Cd₂MgWO₆ (space group P2₁/c)
functional: r²SCAN
calculated density: 7.669 g/cm3
mean nearest-neighbour (NN) spacing: 2.011 Å
lattice parameter along the a axis: 5.372 Å
cell length b: 5.507 Å
length of lattice vector c: 9.418 Å
lattice angle β of the conventional cell: 124.7 degrees

Mg2BeS2Te (space group Cmc21)
functional: HSE06
calculated density: 3.070 g/cm3
mean nearest-neighbour (NN) spacing: 2.286 Å
lattice parameter along the a axis: 11.65 Å
cell length b: 7.013 Å
length of lattice vector c: 6.603 Å
average distance from the Be site to its 4 nearest neighbors: 2.288 Å